DFT-r2SCAN gives a V_Pt (q = 0) center in MnPtSb6 (manganese platinum antimonide) (C2/m) a net moment change per monovacancy (ΔM_vac) of 0.13 μB. DFT-r2SCAN gives a V_O (q = 0) center in Ca2ZrTiO6 (calcium zirconium titanium oxide) (P21/m) (remark: unsure) a net moment change per monovacancy (ΔM_vac) of 0.00 μB. DFT-r2SCAN gives a neutral Fe vacancy in Ta3MnFe8 (R3m) a net moment change per monovacancy (ΔM_vac) of -3.97 μB. DFT-r2SCAN gives a V_Zn (q = 0) center in intermetallic ZnSnBi2 (I-42d) a net moment change per monovacancy (ΔM_vac) of 0.00 μB. r2SCAN+rVV10 gives a V_Te (q = 0) center in Ag2HgSnTe4 (silver mercury tin telluride) (I-4) a net moment change per monovacancy (ΔM_vac) of 0.00 μB. DFT-r2SCAN predicts that a V_O (q = 0) center in CsNaTiO3 (cesium sodium titanium oxide) (Cmcm) has a net moment change per monovacancy (ΔM_vac) of 0.00 μB. DFT-r2SCAN gives a V_Pd (q = 0) center in intermetallic SrPd3In2 (P6/mmm) a net moment change per monovacancy (ΔM_vac) of 0.00 μB. DFT-r2SCAN gives a V_Zn (q = 0) center in AgZn2InS4 (silver zinc indium sulfide) (I-4) a net moment change per monovacancy (ΔM_vac) of 0.00 μB. DFT-r2SCAN gives a V_Pt (q = 0) center in half-Heusler PtTiGe (F-43m) a net moment change per monovacancy (ΔM_vac) of 0.00 μB. DFT-r2SCAN gives a neutral S vacancy in Cs2MoS4 (Pnma) a net moment change per monovacancy (ΔM_vac) of 0.00 μB. DFT-PBEsol predicts that a V_Sr (q = 0) center in intermetallic Sr2Ag6In (P-3m1) has a net moment change per monovacancy (ΔM_vac) of 0.00 μB. DFT-r2SCAN gives a V_O (q = 0) center in Sc6IrO12 (scandium iridium oxide) (R-3) a net moment change per monovacancy (ΔM_vac) of -2 μB. r2SCAN+rVV10 predicts that a V_Mg (q = 0) center in AgMg2AlSe4 (silver magnesium aluminum selenide) (Pmn21) has a net moment change per monovacancy (ΔM_vac) of 2 μB. r2SCAN+rVV10 predicts that a V_Pd (q = 0) center in Pd2S3 (palladium sulfide) (Pmmn) has a net moment change per monovacancy (ΔM_vac) of 0.00 μB. DFT-r2SCAN gives a V_O (q = 0) center in Pb2MgB2O6 (C2/c) a net moment change per monovacancy (ΔM_vac) of 0.00 μB. DFT-r2SCAN predicts that a V_N (q = 0) center in Ca2BN (C2/m) has a net moment change per monovacancy (ΔM_vac) of 0.00 μB.